Calculated properties

The reaction OH(surface) + HCl(g) → Cl(surface) + H2O(g) on rearranged OH-terminated amorphous Al$_{2}$O$_{3}$ with 3.6 OH/nm² replaced by Cl (1.11 nm² cell) was studied in HSE06//r2SCAN+rVV10 (remark: not checked against measurements; a rebuilt layer, which a real surface needn't reach; one patch of a glass that a learned potential made), where its mean differential reaction energy over the range from zero to this coverage equals -0.22 eV and its incremental reaction energy, averaged from 1.8 per nm² up to this coverage equals -0.10 eV. Within rev-vdW-DF2//r2SCAN+rVV10, the reaction HCl(g) → HCl(surface, split or whole) on initially clean, siloxane-capped alpha-quartz SiO$_{2}$(0001) after adsorption of 2.8 × 10¹⁴ HCl molecules/cm² (1.44 nm² cell) (remark: not checked against measurements; a rebuilt layer, which a real surface needn't reach) is found to have a mean differential reaction energy over the range from zero to this coverage of -0.75 eV and an incremental reaction energy, averaged from 1.4 per nm² up to this coverage of -0.67 eV. Within r2SCAN+rVV10, the reaction O(surface) + F2(g) → 2 F(surface) + 1/2 O2(g) on previously adsorbate-free (110) face of rutile-structure GeO$_{2}$ in which 2 fluorine atoms take the place of each of 2.8 oxygen atoms per nm² (1.07 nm² cell) (remark: not checked against measurements; sensitive to the slab's thickness) is found to have a mean differential reaction energy over the range from zero to this coverage of -4.74 eV. The reaction 1/2 I2(g) → I(surface) on initially bare Si(111), with adatoms and rest atoms (2×2), after adsorbing 10.4 I per nm² (1.53 nm² cell) was studied in rev-vdW-DF2//r2SCAN+rVV10 (remark: r2SCAN+rVV10 missed its lab check on metals; a rebuilt layer, which a real surface needn't reach), where its mean differential reaction energy over the range from zero to this coverage equals -1.19 eV and its incremental reaction energy, averaged from 7.8 per nm² up to this coverage equals -0.08 eV. The reaction N(surface) + 3/2 F2(g) → 3 F(surface) + 1/2 N2(g) on GaN(10$\bar{1}$0), initially unterminated, after 3.0 N/nm² were exchanged for 3 F each (0.99 nm² cell) was studied in HSE06//r2SCAN+rVV10 (remark: not checked against measurements), where its mean differential reaction energy over the range from zero to this coverage equals -10.94 eV. The reaction HBr(g) → HBr(surface, split or whole) on HBr-adsorbed anatase TiO$_{2}$(001) (10.9 HBr/nm², initially bare) (1.28 nm² cell) was studied in r2SCAN+rVV10 (remark: not checked against measurements; a lower structure may exist; a rebuilt layer, which a real surface needn't reach; the starting surface has a lower form), where its mean differential reaction energy over the range from zero to this coverage equals -0.95 eV and its incremental reaction energy, averaged from 7.0 per nm² up to this coverage equals -0.35 eV. Within RPBE//r2SCAN+rVV10, the reaction H(g) → H(surface) on initially unpassivated silver (111) surface with hydrogen adsorbed to an areal density of 20.8 atoms/nm² (0.86 nm² cell) (remark: r2SCAN+rVV10 missed its lab check; a rebuilt layer, which a real surface needn't reach) is found to have a mean differential reaction energy over the range from zero to this coverage of -1.81 eV. The reaction H2O(g) → O(surface) + H2(g) on O-adsorbed GaAs(110) (θ = 4.4 O/nm², initially adsorbate-free surface) (1.35 nm² cell) was studied in r2SCAN+rVV10 (remark: this method missed its lab check on metals; a rebuilt layer, which a real surface needn't reach), where its mean differential reaction energy over the range from zero to this coverage equals -0.11 eV. The reaction 1/2 O2(g) → O(surface) on initially adsorbate-free CoSi$_{2}$(111) with an outermost Si-Co-Si trilayer, bearing 8.2 adsorbed O atoms per nm² (1.10 nm² cell) was studied in rev-vdW-DF2//r2SCAN+rVV10 (remark: not checked against measurements; a rebuilt layer, which a real surface needn't reach), where its mean differential reaction energy over the range from zero to this coverage equals -3.66 eV and its incremental reaction energy, averaged from 3.6 per nm² up to this coverage equals -3.79 eV. Within r2SCAN+rVV10, the reaction H(surface) + HCl(g) → Cl(surface) + H2(g) on 4H-SiC(000$\bar{1}$) with a full H monolayer on the surface C atoms, after 6.1 nm⁻² of the H have been replaced by Cl (0.98 nm² cell) (remark: this method missed its lab check on metals; on the hexagonally stacked one of this polytype's two terraces) is found to have a mean differential reaction energy over the range from zero to this coverage of 0.94 eV and an incremental reaction energy, averaged from 3.1 per nm² up to this coverage of 1.16 eV. The reaction 1/2 O2(g) → O(surface) on Ge(100)-(2×1) + 1 H per dimer atom + 6.3 O/nm² (1.28 nm² cell) was studied in RPBE//r2SCAN+rVV10 (remark: r2SCAN+rVV10 missed its lab check on metals; a rebuilt layer, which a real surface needn't reach), where its mean differential reaction energy over the range from zero to this coverage equals -2.33 eV and its incremental reaction energy, averaged from 3.1 per nm² up to this coverage equals -2.30 eV. The reaction O(surface) + H2S(g) → S(surface) + H2O(g) on initially bare tetragonal SrTiO3(001), SrO-ended, after replacing 2.5 O per nm² by S (1.21 nm² cell) was studied in r2SCAN+rVV10 (remark: not checked against measurements), where its mean differential reaction energy over the range from zero to this coverage equals -1.12 eV and its incremental reaction energy, averaged from 0.8 per nm² up to this coverage equals -1.00 eV. The reaction I(g) → I(surface) on initially bare Rh(111), after adsorbing 8.0 I per nm² (0.75 nm² cell) was studied in r2SCAN+rVV10 (remark: this method missed its lab check; r2SCAN+rVV10's magnetism here may be an artefact), where its mean differential reaction energy over the range from zero to this coverage equals -2.68 eV. Within r2SCAN+rVV10, the reaction 1/2 F2(g) → F(surface) on initially bare Ir(100), after adsorbing 10.2 F per nm² (1.18 nm² cell) (remark: this method missed its lab check) is found to have a mean differential reaction energy over the range from zero to this coverage of -2.85 eV and an incremental reaction energy, averaged from 6.8 per nm² up to this coverage of -2.58 eV. The reaction 1/2 H2(g) → H(surface) on H/β-Si$_{3}$N$_{4}$(10$\bar{1}$0) (3.0 adatoms per nm² on the initially bare surface) (1.32 nm² cell) was studied in HSE06//r2SCAN+rVV10 (remark: not checked against measurements; a rebuilt layer, which a real surface needn't reach), where its mean differential reaction energy over the range from zero to this coverage equals -1.71 eV and its incremental reaction energy, averaged from 1.5 per nm² up to this coverage equals -1.76 eV. Within RPBE//r2SCAN+rVV10, the reaction Cl(g) → Cl(surface) on initially unpassivated gold (111) surface with chlorine adsorbed to an areal density of 20.6 atoms/nm² (0.87 nm² cell) (remark: r2SCAN+rVV10 missed its lab check; a lower structure may exist; a rebuilt layer, which a real surface needn't reach) is found to have a mean differential reaction energy over the range from zero to this coverage of -1.55 eV.